{"formula": "Mo(110), with half a layer of O in threefold hollows (2×1)", "case": "surface Mo atom (bonded to O and 10 Mo, and to O and Ru of the adsorbate; 1.1 Å below the adsorbate-free surface's top heavy atom) beside reacted RuO4 (split into O3Ru (on Mo) and O (on Mo)), coverage 0.89 per nm²", "xc": "PBEsol ΔSCF on r²SCAN+rVV10 geometries", "remark": "its lab check passed, but had no case like this; other products may be lower", "BE(Mo 3d5/2) relative to the Fermi edge with single-line experimental calibration [eV]": 228.18, "molybdenum 3d5/2 core-electron binding energy shift (ΔCEBE) from the same level in the substrate [eV]": 0.29}